the reaction SiH3Cl* → SiH3* + Cl* on Ru/Si-terminated CsCl-type RuSi(110) precovered with 2.1 tmm per nm², 0.97 nm² cell, tmm: trimethylenemethane
functional: harmonic transition-state theory on rev-vdW-DF2
remark: this method missed its lab check on clean surfaces' barriers; the barrier may be too high, as the path starts above the reactants' lowest state; the path may rise further; only an estimate, as no saddle converged
log10 of the backward rate constant in site⁻¹ s⁻¹ at 300 °C and unit coverages: 6.5
log₁₀ of the reaction probability per gas-surface collision at 300 °C, without blocking by the layer: 0.0

amorphous In-Ga-Zn-O (In:Ga:Zn = 3:1:1), O atom (bonded to 2 In and 1 Ga; 2.67 Å from the defect) at an O vacancy with one H 2.9 Å away (charge -1; as H on metal; the missing O was bonded to 2 In, 1 Ga and 1 Zn; the metals nearest to the vacant site are Ga at 1.4 Å, In at 2.0 Å, In at 2.2 Å, Zn at 2.4 Å and Ga at 3.2 Å)
functional: r²SCAN
remark: such values missed their lab check; a learned potential made the glass; the structure isn't a minimum in HSE06; it may ionize in a larger cell; metals trap two of the electrons, and in HSE06 such forms are almost never as stable as charge +1
¹⁷O C_Q: 2.63 MHz
quadrupole asymmetry parameter η: 0.78

OH-terminated m-HfO2(-111) (terminal OH: 2.3 nm⁻², bridging OH: 2.3 nm⁻²), surface O atom (bonded to H and Hf, and to Ir of the adsorbate; 0.1 Å above the adsorbate-free surface's top heavy atom) beside the adsorbed product of the step O-H* + Ir(acac)3 → O-Ir(acac)2* + Hacac, coverage 0.76 per nm²
functional: r2SCAN on r2SCAN+rVV10 geometries
remark: the product may have lower forms
ground-state Bader charge of O: -1.24 e
Bader charge on O in the core-hole state, including the charge of the hole: -0.82 e

orthorhombic Hf0.5Zr0.5O2(100) slab supported on non-crystalline SiO2, Zr atom (bonded to 1 H at 2.00 Å and 6 O at 2.06 to 2.20 Å; bonded to the added H; 1.6 Å into the orthorhombic Hf0.5Zr0.5O2 from the interface) at an O vacancy with added 2 H (charge +2; at the interface) in a stack
functional: HSE06
remark: one small model of the interface; the alloy is an ordered stand-in
IAO partial charge on Zr in the ground state: 1.55 e

unfunctionalized AlN(10-10), ordered monolayer of the sulfonic acid C6H6O3S (R-SO3H → RSO3* + H*, R = phenyl, H* on a surface anion)
functional: r2SCAN+rVV10 on rev-vdW-DF2 geometries
remark: not checked against measurements; a small difference, which magnifies errors
grafting energy per additional molecule between grafting densities of 2.59 and 3.24 nm⁻² (negative = favourable): -5.6 eV
grafting energy per additional molecule between grafting densities of 3.24 and 4.32 nm⁻² (negative = favourable): -3.1 eV

adsorbate-free Rh(111), gain peak (mostly the C-O stretch of CO bonded to Ni) in the infrared difference spectrum (after less before, reacting groups only, field normal to the surface, 20 cm-1 line width) of the step Ni(CO)4 → Ni(CO)3* + CO*, 1.0 nm² cell
functional: r2SCAN+rVV10
remark: such values missed their lab check in r2SCAN+rVV10; the product may have lower forms
harmonic frequency: 2151 cm^-1

a 5-atom Co cluster on bare hexagonal La2O3(0001), lowest form found, unreacted with the surface
functional: PBEsol
remark: the same calculation in r2SCAN+rVV10 missed its lab check
island binding energy per atom with respect to well-separated adatoms (> 0 if bound): 2.18 eV
detachment energy of one atom to an isolated adatom: 2.52 eV
energy per atom relative to the bulk metal: 1.92 eV
cohesive energy per atom of the adsorbed cluster, including its bonding to the surface, vs. free atoms (positive = bound): 3.90 eV
energy to split into supported clusters of 3 and 2 atoms: 2.53 eV

dimerized Si(100) (2×1) fully covered by OH/H pairs, one per dimer, with the OH groups in line along one side of the row, surface O atom (bonded to H and Si, and to Ti of the adsorbate; donating an H bond to O; 0.1 Å above the adsorbate-free surface's top heavy atom) beside intact adsorbed TiI4, coverage 0.85 per nm²
functional: PBEsol ΔSCF on r2SCAN+rVV10 geometries
remark: its lab check passed, but had no case like this; the surface is metastable, as it has a lower form
O 1s BE (vs. E_vac of the adsorbate-free surface, one-point calibration to experiment): 536.90 eV

In-Ga-O in the amorphous phase (In:Ga at. ratio 1:1), O atom (bonded to 3 Ga; 3.28 Å from the defect) at interstitial H (charge -1; as a hydroxyl; nearest metals Ga at 2.4 Å, In at 2.5 Å, In at 2.6 Å, Ga at 3.1 Å and In at 3.2 Å)
functional: HSE06 on r2SCAN geometries
remark: such values missed their lab check; a learned potential made the glass; metals trap two of the electrons, and in HSE06 such forms are almost never as stable as charge +1; includes a lasting rearrangement of the glass
¹⁷O C_Q: 5.19 MHz

GaSb, antimony antisite on the gallium site (Sb_Ga), net spin 0 μB at charge +2 and 1 μB at charge +1
functional: HSE06
remark: from an extrapolated curve; such barriers missed their lab check, and real ones can be far lower
Eb,n (classical, CC diagram, q = +2 before capture): 0.37 eV

In-Ga-O in the amorphous phase (In:Ga at. ratio 1:5), O atom (neighbours Ga at 1.82 Å (which has 4 O), Ga at 1.97 Å (4 O), In at 2.10 Å (5 O); 2.28 Å from the defect) at an O vacancy (charge +2; the missing O was bonded to 1 In and 2 Ga; nearest metals Ga at 2.2 Å, In at 2.3 Å, Ga at 2.7 Å, Ga at 2.9 Å and Ga at 3.3 Å), 1 eV broadening, energy scale calibrated to ZnO's measured peak
functional: LAK with a full core hole on r2SCAN geometries
remark: not checked against measurements; a learned potential made the glass
oxygen K-edge photoabsorption cross section at peak 1 of 3: 0.26 Mb
oxygen K-edge photoabsorption cross section at peak 2 of 3: 1.08 Mb
oxygen K-edge X-ray absorption cross section at peak 3 of 3: 0.79 Mb

product complex of the gas-phase abstraction Al(CH3CH(CH3)O)(CH3)2 + O → Al(CH3C(CH3)O)(CH3)2 + OH, triplet
functional: r2SCAN-D4//ωB97X-D3(BJ)
remark: not checked against measurements
relative enthalpy at 298 K (vs. separated reactants): -305.3 kJ/mol

reaction Al(C2H5)3* → Al(C2H5)2* + C2H5* on Al/Sc-terminated Al3Sc(111) precovered with 2.5 Me-amd per nm², 2.03 nm² cell, Me-amd: N,N'-dimethylacetamidinate
functional: harmonic transition-state theory on optB88-vdW//rev-vdW-DF2
remark: the same calculation in rev-vdW-DF2 missed its lab check on clean surfaces' barriers; the layer rearranges into a higher form than its reference, and a lower one may exist; may be too fast, as any rise to the separated fragments isn't counted
decadic logarithm of the forward rate coefficient in s⁻¹ at 200 °C: 3.5
decadic logarithm of the forward rate coefficient in s⁻¹ at 300 °C: 5.1
decadic logarithm of the forward rate coefficient in s⁻¹ at 400 °C: 6.3
log₁₀ of the reaction probability per gas-surface collision at 300 °C, without blocking by the layer: -5.4

SiC in P63mc, N on C's site at the C core of the basal 90° Shockley partial, 4H polytype, Burgers vector 1/3⟨1-100⟩, line along ⟨11-20⟩, glide plane (0001), core structure: glide set, with the single-period reconstruction, one defect per 12.3 Å of line
functional: r²SCAN
N nearest-neighbour distance at the dislocation core (q = +1): 1.82 Å
Loewdin partial charge of the nitrogen atom at the dislocation core, for overall defect charge +1: -0.89 e
lowest-energy site to core center distance (q = +1): 2.7 Å
percentage excess in Voronoi volume, in the pristine core, at its preferred site in charge state +1: -7.2 %

Ti-doped Ge (Fd-3m, 3.12 at.% substitutional Ti, 1.4×10²¹ cm⁻³), periodic array of neutral dopants, at the undoped r2SCAN lattice, no spin-orbit coupling, conduction band edge taken at L
functional: TASK on r2SCAN geometries
remark: not checked against measurements
shift of the lowest split CBM level upon doping: 0.045 eV
spectral weight (split conduction band edge, lowest level): 65 %
ΔE of the second-lowest split CBM level (doped minus undoped): 0.570 eV
spectral weight carried by the second-lowest level arising from the conduction-band-edge splitting: 10 %

amorphous In-Ga-Zn oxide (In:Ga:Zn = 3:2:1), Ga atom (bonded to 4 O; 3.87 Å from the defect) at interstitial H (charge -1; as a hydroxyl; nearest metals Ga at 2.4 Å, In at 2.5 Å, In at 2.8 Å, In at 3.0 Å and In at 3.6 Å)
functional: HSE06 on r2SCAN geometries
remark: such values missed their lab check; a learned potential made the glass; it may ionize in a larger cell; metals trap two of the electrons, and in HSE06 such forms are almost never as stable as charge +1
gallium-71 quadrupolar coupling C_Q: 15.6 MHz